Simulation summary

## Zn2AlBiO6 (space group R3)
DFT (r2SCAN) results
remark: doubtful
harmonic mean of the directional hole effective masses: 2.314 m0

## cubic SrSe (space group Fm3̄m, No. 225), at the lattice parameters of BaSe
DFT (PBEsol) results
computed band gap E_g: 2.20 eV
observed: unstrained SrSe (NaCl type, Fm-3m): optical gap 3.73 eV (300 K, absorption edge)